Computed values

With transition-state theory on HSE06-D3(BJ)//r²SCAN+rVV10, we obtain for tetrakis(ethylmethylamido)hafnium adsorbed on a full inhibitor layer of acetic acid (bound by AcOH + OH* → C2H3O2* + H2O; 3.4 per nm²), less one molecule per cell, on a-SiO2 (4.1 OH/nm²) (1.45 nm² cell, gas at 10 Pa) (remark: not checked against measurements; one patch of a glass that a learned potential made; the slab has a lower form; with estimated vibrations) a log10 of the equilibrium fractional coverage by the intact molecule at 250 °C, ignoring reactions of -13.3.